Ag2PdSn (Pmmn), (100) surface, 7.0 Å film | PET-OMAD-S (machine-learned potential) | surface formation energy 0.9 J/m^2
TiN (11$\bar{2}$0) (P$\bar{6}$m2), thickness t = 10.1 Å | DFT-PBEsol | work function Φ 3.8 eV [experiment: TiN (Fm-3m): work function 4.7 eV]
Y$_2$ScInGa$_2$N$_6$ (Cm) | DFT-PBEsol (remark: doubtful: the cell and its end members may not have kept one structure) | ΔE$_{mix}$ vs. Cm Sc$_3$InGa$_2$N$_6$ and Cm Y$_3$InGa$_2$N$_6$ 18.77 meV atom⁻¹
TiTaRu2 (P4/mmm) | DFT-PBE (remark: doubtful: it includes the strain energy of another functional's geometry) | ΔH$_f$ -0.5 eV atom⁻¹
Bi$_3$Sb$_2$AsSe$_3$Te$_6$, ultrathin sheet | DFT-PBEsol (remark: doubtful) | electron affinity 4.8 eV
corundum-type In2O3 (R-3c) | r²SCAN+D3(BJ) | effective mass of electrons 0.19 m_e [experiment: In2O3 (cubic, Ia-3): electron mass 0.3 m_e]
HfGeSi$_2$N$_4$O$_2$ (P1) | DFT-PBEsol (remark: doubtful: it includes the strain energy of another functional's geometry) | ΔE$_{mix}$ vs. Cm GeSiN$_2$O and Cm HfSiN$_2$O 31.00 meV atom⁻¹
GaAs, (110) slab, thickness of about 8 Å, with substitution of the outermost As by P | revPBE | VBM depth below vacuum 4.9 eV
NbMo$_2$ (10$\bar{1}$0) (P$\bar{3}$m1), thickness t = 13.1 Å | DFT-PBE (remark: doubtful: the cells may differ in a second way, such as a distortion that only some of them made, so their differences needn't come from the stated change) | work function Φ 4.2 eV
β-brass (CuZn) (Pm$\bar{3}$m), Li$_{\mathrm{Zn}}$ center, 1 out of 16 | DFT-PBEsol | density of states within about 0.4 eV of the Fermi energy 0.259 states/eV per atom
In$_4$AlAs$_5$ (I$\bar{4}$m2) | PET-OMat-S+D3(BJ) (machine-learned potential) | lowest optical phonon frequency at Γ (imaginary shown as negative) 42.45 cm⁻¹
Ti4C3N (R-3m) | BLYP | density of states within about 0.2 eV of the Fermi energy 0.208 states/eV per atom